Calculated properties

At the r²SCAN+rVV10 level, GaSeI (No. 156) shows a net spin moment of 0.00 μ_B/atom.

At the HSE06 hybrid DFT level, Ta2Hf2Sr2O11 (No. 14) shows a net spin moment of 0.00 μ_B/atom.

At the r2SCAN meta-GGA level, ZnY2Sb4 (No. 119) shows a net spin moment of 0.00 μ_B/atom.

According to DFT (PBE), MgIn2Cl4 (I-42d) has a net spin moment of 0.00 μ_B/atom.

At the r2SCAN meta-GGA level, cubic Heusler InPt2Lu shows a net spin moment of 0.00 μ_B/atom.

At the r²SCAN+D3 level, β-cuprous iodide (No. 186) shows a net spin moment of 0.00 μ_B/atom.

According to DFT (PBE), Ir2BaB2 (No. 70) has a net spin moment of 0.00 μ_B/atom.

At the r²SCAN+U level, Mn2LiAsO6 (No. 1) shows a net spin moment of 0.00 μ_B/atom.

According to r2SCAN meta-GGA, SrCuMnF7 (C2/c) has a net spin moment of 0.30 μ_B/atom.

According to r²SCAN+rVV10, MnCdBi2O6 (No. 146) has a net spin moment of 0.00 μ_B/atom.

According to r2SCAN meta-GGA, Bi2GdO4F (No. 166) has a net spin moment of 0.00 μ_B/atom.

According to r2SCAN meta-GGA, NbPb2LiO5 (No. 99) has a net spin moment of 0.00 μ_B/atom.